Calculated properties

[PW91] Al2NiCo in Pmn2_1, no. 31: cell volume per atom = 12 A^3/atom
[PET-OMat-S (machine-learned potential)] VTa2C3 in C2/m, no. 12, C2/m configuration: cell volume per atom = 11 A^3/atom